Simulation summary

magnesium zinc selenide Mg₄ZnSe₅ (space group R3̄m); AM05; hole effective mass (harmonic mean over directions) 0.579 m_0
ZrSi₂C₃ (space group Imm2), ε_[010] = +1.5%, uniaxial; DFT-PBEsol; volume per atom 12 Å3/atom
MgCdAg₂Sc₂Te₆ (space group P1); DFT-PBEsol (remark: doubtful); m_e* 0.89 m_0
SrZn3Ga (space group I4mm); PET-OMat-S (machine-learned potential) (remark: without LO-TO splitting); highest phonon wavenumber at q = 0 (without LO–TO splitting) 170 1/cm
NiAl4 (space group R-3m); DFT (r2SCAN); volume per atom 14 Å3/atom
calcium aluminum oxide CaAl₂O₄ (space group P2₁/m), +1.6% biaxial strain in (001), no Poisson relaxation; DFT (r2SCAN); elastic strain energy 7.184 meV/atom; mean in-plane stress (negative in compression) 6.730 GPa
manganese antimonide MnSb₂ (space group I4/mcm); DFT (LDA); frequency of the lowest Γ-point optical mode (negative values denote imaginary frequencies) 89.68 1/cm
zircon-type HfSiO₄; DFT-PBEsol; compression modulus 235 GPa
copper mercury arsenide CuHgAs (space group P6₃mc); DFT-PBEsol; volume per atom 21 Å3/atom
wurtzite AlN (space group P6₃mc), applied [0001]–[11̄00] shear of +0.75%; PET-OMat-S (machine-learned potential); elastic strain energy 0.206 meV/atom; shear component of the stress tensor 0.832 GPa
CaZnSn intermetallic (space group F4̄3m); PET-MAD-S 1.6 (machine-learned potential); frequency of the lowest Γ-point optical mode (negative values denote imaginary frequencies) 144.8 1/cm
CsRbHfCl₄Br₂ (space group I4̄m2); HSE06+BSE; binding energy of the lowest zero-momentum exciton 1.728 eV; lowest optically allowed excitonic transition energy 3.526 eV; n(589 nm) with excitonic effects 1.896
cesium potassium chloride CsK₃Cl₄ (space group Cmmm); r²SCAN+D4 (remark: doubtful); hole effective mass (harmonic mean over directions) 1.839 m_0
magnesium beryllium zinc sulfide MgBe₂ZnS₄ (space group P4̄2m), ε_biax = +2% in the (001) plane; SOGGA; volume per atom 17 Å3/atom
Mg₂Zn₅S₅Te₂ (space group R3m); PET-OMat-S (machine-learned potential); shear modulus (VRH average) 23.67 GPa; Hill-averaged Young's modulus 61.93 GPa; single-crystal elastic constant C11 86.32 GPa; single-crystal elastic constant C12 39.81 GPa; single-crystal elastic constant C13 33.07 GPa; single-crystal elastic constant C33 99.43 GPa
VSSe (space group P6₃mc); r²SCAN+D3(BJ); frequency of the lowest Γ-point optical mode (negative values denote imaginary frequencies) 30.09 1/cm
TaW₂Mo₅ intermetallic (space group I4/mmm); DFT-PBEsol; compression modulus 282 GPa
strontium copper nitride Sr₆CuN (space group C2/m); PET-MAD-S 1.6 (machine-learned potential); compression modulus 18 GPa
silver gallium telluride AgGaTe₂ (space group I4̄2d); evGW@r²SCAN; calculated E_g (direct) 1.313 eV; vs lab value: band gap 1.31 eV (chalcopyrite, 300 K, direct)
tungsten vanadium silicide W₂VSi₆ (space group C222); DFT (r2SCAN); EPC constant λ 0.229; mean free path of electrons at 300 K 8.896 nm
RbKAuAs (space group P21/m), -0.75% biaxial strain in the (010) plane; DFT-PBEsol (remark: doubtful); mean electronic dielectric constant ε_∞ 7.258; directionally averaged long-wavelength refractive index 2.694
Na₃InI₂Cl₄ (space group P1̄), ε_biax = +3% in the (001) plane; hybrid DFT (HSE06); volume per atom 31 Å3/atom
MgBeGe₂As₄ (space group I4̄); TM; m_e* 0.21 m_0
SiGe (space group R3); GAM; N(E) within ~0.2 eV of E_F 0.070 states/eV per atom